DFT results

We ran rev-vdW-DF2 on the conversion of adsorbed RuOF4 and adsorbed aluminum into adsorbed RuOF3 and adsorbed AlF on Ru(0001) (remark: this method puts whole depositions too far uphill) and found that its ΔE of reaction with adsorbates at infinite separation is -2.05 eV.
When *BCl2 → *BCl + *Cl over Mo(111) is calculated with rev-vdW-DF2 (remark: not checked against measurements), the ΔE of reaction with adsorbates at infinite separation is -1.36 eV.